## Rn (P6<sub>3</sub>/mmc, no. 194)
PET-MAD-S 1.6+D3(BJ) (machine-learned potential) results
volume: 66.4 Å³/atom

## Cs<sub>6</sub>TeSO<sub>8</sub>F<sub>2</sub> (F-43m, no. 216)
SG4 results
calculated band gap: 2.35 eV

## C<sub>42</sub>F<sub>28</sub> (P-1, no. 2)
HSE06+D3 results
density: 1.981 g/cm³
mean distance to the nearest neighbour: 1.345 Å
lattice constant a: 7.512 Å
lattice constant b: 9.161 Å
lattice constant c: 13.00 Å
mean distance from the F site to its first shell of neighbours: 1.332 Å

## W3S2Te4 (P3m1), at 4.5 GPa
r2SCAN+D3(BJ) results
volume: 21.5 Å³/atom

## RuAs<sub>4</sub> (C222<sub>1</sub>, no. 20)
LDA results
shear modulus (Hill average): 78.17 GPa
Young's modulus (Hill average): 195.3 GPa
Poisson's ratio (Hill average): 0.249
longitudinal speed of sound in a polycrystal: 5.664 km/s
transverse speed of sound in a polycrystal: 3.274 km/s

## Gd2Co2B3C (P1)
HSE06 results
volume: 13.6 Å³/atom

## Ag<sub>8</sub>SbP<sub>2</sub> (C2/m, no. 12), with the lattice vectors of Pd<sub>8</sub>SbP<sub>2</sub>
r2SCAN results
density of states within about 0.4 eV of the Fermi level: 0.214 states/eV per atom

## MoMn2Al5 (I4/mmm), -4.5% uniaxial strain along [100]
PBEsol results
density of states within about 0.2 eV of the Fermi level: 0.549 states/eV per atom
spin polarisation near the Fermi level: -1.16 %
largest spin moment on one atom: 2.062 μB
energy relative to the unstrained cell: 9.947 meV/atom
uniaxial stress, positive in tension: -4.959 GPa

## K2Te5 (C2/m)
MACE-MPA-0 (machine-learned potential) results
energy of formation: -0.55 eV/atom

## CuCdAlO3 (Cm)
SevenNet-l3i5 (machine-learned potential) results
remark: without LO-TO splitting
top optical phonon: 710 cm-1

## SrTi<sub>3</sub>O<sub>7</sub> (P2<sub>1</sub>/m, no. 11), -1% axial strain in the [100] direction
HSE06 results
calculated smallest direct gap: 4.355 eV

## Pd<sub>5</sub>PbAs (P4/mmm, no. 123), under biaxial strain of -2.4% in the (001) plane
HSE06 results
remark: doubtful
density of states within about 0.2 eV of the Fermi level: 0.216 states/eV per atom

## Ru<sub>2</sub>NiAl<sub>3</sub> (P4/mmm, no. 123), -1.6% axial strain in the [001] direction
MS-B86bl results
density of states within about 0.2 eV of the Fermi level: 0.560 states/eV per atom
energy relative to the unstrained cell: 2.881 meV/atom
uniaxial stress, positive in tension: -4.369 GPa

## Cd<sub>3</sub>ZnSSe<sub>3</sub> (P3m1, no. 156)
r2SCAN results
volume: 26.5 Å³/atom

## Y2GaAl4Si (Amm2), +1.5% biaxial strain in the (001) plane
PET-OMat-S (machine-learned potential) results
volume: 19.5 Å³/atom

## Au2Pt7 (P-31m)
rMS-RPBEl results
volume: 15.4 Å³/atom

## Mg2Pd6B (Fm-3m), +1.5% uniaxial strain along [110]
MS-PBEl results
calculated band gap: 0.00 eV

## FeNi<sub>5</sub> (Cmmm, no. 65), +3% axial strain in the [001] direction
PBEsol results
longest distance from Fe to its first shell of neighbours: 2.488 Å
mean transverse strain: -1.013 %

## Pb<sub>7</sub>Se<sub>3</sub>Te<sub>4</sub> (R-3m, no. 166)
r2SCAN results
lattice constant a: 4.513 Å
lattice constant c: 77.30 Å
density: 8.029 g/cm³
mean distance to the nearest neighbour: 3.162 Å
shortest distance from Se to its first shell of neighbours: 3.112 Å
longest distance from Se to its first shell of neighbours: 3.116 Å

## KTi2PbO6 (C2/c)
MACE-MPA-0 (machine-learned potential) results
energy of formation: -2.52 eV/atom

## MgMn<sub>2</sub>C (R3m, no. 160)
r2SCAN results
energy of formation: -0.04 eV/atom

## LaRuSbO6 (P312)
PBEsol results
volume: 13.7 Å³/atom

## Ca<sub>3</sub>Nb<sub>2</sub>O<sub>8</sub> (R-3m, no. 166)
MACE-MPA-0 (machine-learned potential) results
lowest optical phonon at the zone centre (negative if imaginary): -54.10 cm⁻¹

## Al4Si2SeS (I-42m)
HSE06 results
density: 2.535 g/cm³
mean distance to the nearest neighbour: 2.423 Å